DFT results

orthorhombic PdS₂, sheet, 1 layer thick; DFT-r2SCAN (remark: doubtful: it includes the strain energy of another functional's geometry); formation energy: -0.31 eV per atom
hexagonal-diamond Ge in P63/mmc, (10-10) surface, 3.5 Å film, hydrogen-capped; DFT-PBE; calculated band gap: 1.45 eV